Calculated properties

Task: estimate the r2SCAN meta-GGA result for Sr2AlNbO6 (P4/mmm).
Answer: a-axis length 3.931 Å, lattice parameter c 7.791 Å, density ρ 5.395 g cm⁻³, average nearest-neighbor distance 2.083 Å and mean nearest-neighbour (NN) distance of strontium for a coordination number of 12 2.779 Å

Task: estimate the DFT (PBE) result for SiGeC14 (Imm2).
Answer: mean nearest-neighbour (NN) distance of germanium for a coordination number of 4 1.816 Å